Calculated properties

monoclinic NiCo2Se4 [C2/m] was studied in r²SCAN, where its plasma frequency equals 1.51 eV, its rms Fermi velocity equals 2.07 ×10⁵ m/s, its resistivity times mean free path equals 49.8 ×10⁻¹⁶ Ω m², its lowest plasma frequency equals 1.18 eV, its highest plasma frequency equals 1.87 eV and its resistivity times mean free path along best axis equals 38.0 ×10⁻¹⁶ Ω m². Within r²SCAN, GdCoGa5 [P4/mmm] is found to have a plasma frequency of 4.08 eV, a rms Fermi velocity of 6.46 ×10⁵ m/s, a resistivity times mean free path of 20.1 ×10⁻¹⁶ Ω m², a lowest plasma frequency of 3.36 eV, a highest plasma frequency of 4.39 eV and a resistivity times mean free path along best axis of 17.5 ×10⁻¹⁶ Ω m². Hf6Rh5Zn [Immm] was studied in r²SCAN, where its plasma frequency equals 3.69 eV, its rms Fermi velocity equals 3.57 ×10⁵ m/s, its resistivity times mean free path equals 14.0 ×10⁻¹⁶ Ω m², its lowest plasma frequency equals 3.05 eV, its highest plasma frequency equals 4.17 eV and its resistivity times mean free path along best axis equals 10.8 ×10⁻¹⁶ Ω m². Within r²SCAN, Pt8CuGa2 [C2/m] is found to have a plasma frequency of 3.67 eV, a rms Fermi velocity of 3.10 ×10⁵ m/s, a resistivity times mean free path of 14.1 ×10⁻¹⁶ Ω m², a lowest plasma frequency of 3.54 eV, a highest plasma frequency of 3.84 eV and a resistivity times mean free path along best axis of 12.5 ×10⁻¹⁶ Ω m². Within r²SCAN, ZrNb2Pd9 [I4/mmm] is found to have a plasma frequency of 4.10 eV, a rms Fermi velocity of 5.32 ×10⁵ m/s, a resistivity times mean free path of 16.8 ×10⁻¹⁶ Ω m², a lowest plasma frequency of 2.65 eV, a highest plasma frequency of 4.65 eV and a resistivity times mean free path along best axis of 12.8 ×10⁻¹⁶ Ω m². Within r²SCAN, Pu2RuPb [P4/mmm] is found to have a plasma frequency of 2.18 eV, a rms Fermi velocity of 2.25 ×10⁵ m/s, a resistivity times mean free path of 27.2 ×10⁻¹⁶ Ω m², a lowest plasma frequency of 1.70 eV, a highest plasma frequency of 2.39 eV and a resistivity times mean free path along best axis of 23.0 ×10⁻¹⁶ Ω m². Hf3TiZn2 [P4mm] was studied in r²SCAN, where its plasma frequency equals 3.89 eV, its rms Fermi velocity equals 3.76 ×10⁵ m/s, its resistivity times mean free path equals 13.2 ×10⁻¹⁶ Ω m², its lowest plasma frequency equals 2.79 eV, its highest plasma frequency equals 4.34 eV and its resistivity times mean free path along best axis equals 10.8 ×10⁻¹⁶ Ω m². Within r²SCAN, Ta6NiRu [Pm-3] is found to have a plasma frequency of 3.45 eV, a rms Fermi velocity of 3.52 ×10⁵ m/s and a resistivity times mean free path of 15.8 ×10⁻¹⁶ Ω m². Within r²SCAN, ScZr3N [Pm-3m] is found to have a plasma frequency of 3.37 eV, a rms Fermi velocity of 3.02 ×10⁵ m/s and a resistivity times mean free path of 13.8 ×10⁻¹⁶ Ω m². LuFe4Ge2 [P42/mnm] was studied in r²SCAN, where its plasma frequency equals 3.41 eV, its rms Fermi velocity equals 3.67 ×10⁵ m/s, its resistivity times mean free path equals 18.3 ×10⁻¹⁶ Ω m², its lowest plasma frequency equals 3.13 eV, its highest plasma frequency equals 3.92 eV and its resistivity times mean free path along best axis equals 15.4 ×10⁻¹⁶ Ω m². Within r²SCAN, Cu4InGa [F-43m] is found to have a plasma frequency of 6.53 eV, a rms Fermi velocity of 9.86 ×10⁵ m/s and a resistivity times mean free path of 11.9 ×10⁻¹⁶ Ω m². PdAuZn [I4mm] was studied in r²SCAN, where its plasma frequency equals 7.05 eV, its rms Fermi velocity equals 9.49 ×10⁵ m/s, its resistivity times mean free path equals 10.3 ×10⁻¹⁶ Ω m², its lowest plasma frequency equals 6.81 eV, its highest plasma frequency equals 7.50 eV and its resistivity times mean free path along best axis equals 10.2 ×10⁻¹⁶ Ω m². Zr3Ga7 [C2/m] was studied in r²SCAN, where its plasma frequency equals 4.18 eV, its rms Fermi velocity equals 5.43 ×10⁵ m/s, its resistivity times mean free path equals 16.9 ×10⁻¹⁶ Ω m², its lowest plasma frequency equals 3.91 eV, its highest plasma frequency equals 4.37 eV and its resistivity times mean free path along best axis equals 15.7 ×10⁻¹⁶ Ω m². Within r2SCAN+rVV10, Gd5Sb3 [P63/mcm] is found to have a plasma frequency of 2.07 eV, a rms Fermi velocity of 3.20 ×10⁵ m/s, a resistivity times mean free path of 42.9 ×10⁻¹⁶ Ω m², a lowest plasma frequency of 1.59 eV, a highest plasma frequency of 2.79 eV and a resistivity times mean free path along best axis of 26.8 ×10⁻¹⁶ Ω m². SrYAl4 [F-43m] was studied in r²SCAN, where its plasma frequency equals 4.18 eV, its rms Fermi velocity equals 5.70 ×10⁵ m/s and its resistivity times mean free path equals 17.2 ×10⁻¹⁶ Ω m². Within r²SCAN, YFeBC [P4/nmm] is found to have a plasma frequency of 3.29 eV, a rms Fermi velocity of 3.44 ×10⁵ m/s, a resistivity times mean free path of 17.9 ×10⁻¹⁶ Ω m², a lowest plasma frequency of 3.17 eV, a highest plasma frequency of 3.36 eV and a resistivity times mean free path along best axis of 16.6 ×10⁻¹⁶ Ω m².